Within DFT-r2SCAN, Li₄FeSb₂ [#129] is found to have a CBM effective mass of 1.14 mₑ.

K₂Na₃LiSb₂ [#160] was studied in DFT-r2SCAN, where its ΔHf equals -0.6 eV/atom.

Within PBEsol, quasi-harmonic to first order, OsPdP6 [C2/m] is found to have an average linear thermal expansion coefficient at 300 K (PBEsol) of 5.1 ppm/°C, an average linear thermal expansion coefficient from 300 to 1000 K calculated with PBEsol of 6.0 ppm/°C, a mode-averaged Grüneisen parameter at 300 K calculated with the PBEsol functional of 1.16 and a PBEsol temperature derivative of pressure at constant volume at 300 K of 2.45 MPa/K.

Within DFT-r2SCAN, LaLu₅Ru₂Rh₂ [#99] is found to have an average volume per atom of 22 A^3/atom.

Ti₂AsN [#194] was studied in DFT-r2SCAN, where its ΔHf equals -1.4 eV/atom.

Within Boltzmann equation in PET-MAD, on a structure that the potential relaxed and DFT didn't, Mg2GeO4 [Pnma] (temperature: 300) is found to have a coherence (tunnelling) conductivity normalised to total κL at 300 K (BTE, MLIP force constants) of 6 %, a 4ph share of the total scattering rate of heat-carrying phonons at 300 K (phonon BTE with an ML potential) of 3 % and a phonon MFP at 50% of cumulative κL at 300 K from the Boltzmann transport equation with an MLIP of 34.6 nm.

Within Boltzmann equation in PET-MAD (on a structure that the potential relaxed and DFT didn't), half-Heusler LiCdAs (temperature: 300, grain: 50) is found to have a phonon MFP at 50% of cumulative κL at 300 K from the Boltzmann transport equation with an MLIP of 148.3 nm and an average lattice thermal conductivity at 300 K for a grain size of 50 nm (BTE, machine-learning potential) of 2.2 W/(m·K).

Within DFT-r2SCAN, Ba₃Nb₆Si₄O₂₆ [#157] is found to have a theoretical density of 4.51 g cm⁻³, an E_compound − E_competing phases of -17 meV/atom and an E_coh per atom of 6.63 eV/atom.

K2BeSnSb2 [R3m] was studied in DFT-r2SCAN, where its highest Γ-point phonon frequency without LO–TO splitting equals 458 1/cm, its frequency of the most intense IR-active mode equals 458 1/cm, its strength of the most intense infrared absorption line normalised to the summed strength of all lines equals 71 %, its integrated intensity of the strongest infrared band equals 755 km/mol per formula unit and its total integrated infrared absorption intensity per unit volume equals 5.56 km/mol per Å³.

Within DFT-PBEsol, Ni4Zn3Ge5 [P-43m] is found to have a ΔHf of -0.2 eV/atom.

Within DFT-PBEsol, MgPtSn [#216] (wavelength: 633, thickness: 10) is found to have a difference in %R between polarizations (λ = 633 nm) of 0 points, a mean absorption cross section per unit volume of a small sphere in water at wavelengths from 400 to 700 nm of 35.5 μm² per μm³, a mean absorption cross section per unit volume of a small sphere in water at wavelengths from 700 to 1350 nm of 2.2 μm² per μm³ and a ⟨ε2^inter⟩ (λ = 800–2500 nm) of 22.1.

Zr₃NbFe₈ [#160] was studied in DFT-r2SCAN, where its average volume per atom equals 15 A^3/atom.